r2SCAN+U predicts that Cu2OCl2 (Fddd) has an electric field gradient Vzz at Cu of -8.49 ×10²¹ V/m², an electric field gradient asymmetry η at the copper nucleus of 0.35, a Cu NQCC (absolute value) of 45.1 MHz, a highest pure quadrupole resonance frequency of copper of 23.0 MHz, an electric field gradient Vzz at O of -2.69 ×10²¹ V/m² and an electric field gradient asymmetry η at the oxygen nucleus of 0.66. r2SCAN+rVV10 gives Br₃RbYb (Pnma) an electric field gradient Vzz at Rb of -1.25 ×10²¹ V/m², an electric field gradient asymmetry η at the rubidium nucleus of 0.62, a Rb NQCC (absolute value) of 4.03 MHz, a highest pure quadrupole resonance frequency of rubidium of 2.14 MHz, an electric field gradient Vzz at Yb of 1.44 ×10²¹ V/m² and an electric field gradient asymmetry η at the ytterbium nucleus of 0.80.